Simulation summary

compound  space group  method  volume per atom [Å³/atom]
ZrTiNbGa  Cmm2  DFT-HSE06  18.2
VWMo2Si8  P4/mmm  rev-vdW-DF2  13.4
cubic Ti6Al2C  Fm-3m  DFT-HSE06  15.3
LiLuPtSn  F-43m  r²SCAN+rVV10  17.8